Computed values

According to r2SCAN meta-GGA, AlRu₅ (P-62m) (on the lattice of Cu5Al) has a DOS within ~0.2 eV of EF of 1.031 states/eV per atom, a Drude ħω_p (rms average over x, y and z) of 5.073 eV, a basal-plane Drude plasma energy ħω_p of 5.163 eV, a c-axis Drude plasma frequency of 4.889 eV, a ρ0λ averaged over transport directions of 7.549 10⁻¹⁶ Ω m² and a product of resistivity and electron mean free path in the ab plane of 7.503 10⁻¹⁶ Ω m². According to GGA-PBEsol, Ga₂AgZr (P4/mmm) (+1.5% biaxial strain in the (001) plane) has a DOS within ~0.2 eV of EF of 0.349 states/eV per atom, a mean Fermi velocity ⟨vF⟩ of 6.379 10⁵ m/s, a strain energy of 4.149 meV atom⁻¹ and a mean in-plane stress σ∥ (positive = tensile) of 2.418 GPa. According to HSE06 hybrid DFT, Bi₃Sb₂Te (P-3m1) has a DOS within ~0.2 eV of EF of 0.524 states/eV per atom. At the r2SCAN meta-GGA level, CuNb₂CS₂ (P3m1) (at 5 GPa) shows a DOS within ~0.2 eV of EF of 0.246 states/eV per atom. According to DFT-LDA, Nb4AsP3 (Pmm2) (-3% biaxial strain in the (001) plane) has a DOS within ~0.2 eV of EF of 0.219 states/eV per atom. At the r2SCAN+D3(BJ) level, SnInMg₆ (P-6m2) shows a DOS within ~0.2 eV of EF of 0.339 states/eV per atom. At the SCAN level, AlCoMn₂ (P4mm) shows a DOS within ~0.2 eV of EF of 0.548 states/eV per atom, a mean Fermi velocity ⟨vF⟩ of 3.078 10⁵ m/s, a spin polarisation in the vicinity of the Fermi level of -10.54 % and a highest spin moment of any atom of 3.262 μ_B. At the r2SCAN+rVV10 level, FeCrTa₂ (Fm-3m) (+3% biaxial strain in the (001) plane, other dimensions held) shows a DOS within ~0.2 eV of EF of 0.301 states/eV per atom, a mean Fermi velocity ⟨vF⟩ of 3.671 10⁵ m/s, a strain energy of 45.65 meV atom⁻¹ and a mean in-plane stress σ∥ (positive = tensile) of 16.08 GPa. According to GGA-PBEsol, ordered GaTe₀.₅Se₀.₅ (R-3m) (+3% shear strain between [11-20] and [1-100]) has a DOS within ~0.2 eV of EF of 0.399 states/eV per atom, a mean Fermi velocity ⟨vF⟩ of 9.519 10⁵ m/s, a strain energy of 1.848 meV atom⁻¹ and a shear component of the stress tensor of 0.833 GPa. According to GGA-PBEsol, B19 PtV (Pmma) (+0.8% uniaxial strain along [010]) has a DOS within ~0.2 eV of EF of 0.967 states/eV per atom, a mean Fermi velocity ⟨vF⟩ of 3.156 10⁵ m/s, a strain energy of 1.342 meV atom⁻¹ and a longitudinal stress in uniaxial tension (+) or compression (−) of 3.880 GPa. According to revTPSS, SnTaV₂ (Cmcm) has a DOS within ~0.2 eV of EF of 0.833 states/eV per atom. At the N12 level, Ag₂MgBaSi (I-4m2) shows a DOS within ~0.2 eV of EF of 0.413 states/eV per atom.